{"formula": "PH3/diamond(111) with 1 ML of H atop the surface C atoms", "case": "coverage 1.14 per nm², intact", "xc": "rev-vdW-DF2//r2SCAN+rVV10", "remark": "not checked against measurements", "adsorption energy E_ads (negative = exothermic) [eV]": -0.15}
{"formula": "gaseous Sn(OAc)2", "case": "name: bis(acetato)tin", "xc": "binary-encounter-Bethe (BEB) theory on G0W0 levels//ωB97X-D3(BJ)", "remark": "not checked against measurements", "energy of the electron-impact ionisation cross-section maximum [eV]": 82}
{"formula": "bare rutile SnO2(110) slab", "case": "etch step *SnF2 + HF(g) → *SnF2-F + H (on 1 O) (HF splitting its H-F bond; once the site has reacted with 2 HF), 1.29 nm² cell", "xc": "r2SCAN+rVV10", "remark": "sensitive to the slab's thickness", "dipole moment change Δμ_z per cell (z pointing out of the surface, after minus before the step, any volatile product removed) [e Å]": -0.11}
{"formula": "amorphous indium-zinc oxide (1:1 In:Zn)", "case": "O atom (neighbours Zn at 1.92 Å (which has 4 O), Zn at 1.98 Å (4 O), In at 2.12 Å (5 O), In at 2.53 Å (5 O); 2.38 Å from the defect) at an O vacancy with one H 4.1 Å away (charge -1; as H on metal; the missing O was bonded to 2 In and 2 Zn; the metals nearest to the vacant site are Zn at 1.6 Å, In at 1.8 Å, In at 2.5 Å, In at 3.1 Å and Zn at 3.3 Å)", "xc": "HSE06 on r2SCAN geometries", "remark": "such values missed their lab check; a learned potential made the glass; metals trap two of the electrons, and in HSE06 such forms are almost never as stable as charge +1", "oxygen-17 quadrupolar coupling C_Q [MHz]": 2.79, "electric-field-gradient (EFG) asymmetry η": 0.65}